compound & space group & theory & remark & CsRbO$_{2}$–RbNaO$_{2}$ mixing energy (Pmmn endmembers as reference) [meV atom⁻¹] \\
\hline
CsRb$_{6}$Na$_{5}$O$_{12}$ & Pmm2 & r2SCAN & doubtful: the cell and its end members may not have kept one structure & 26.52 \\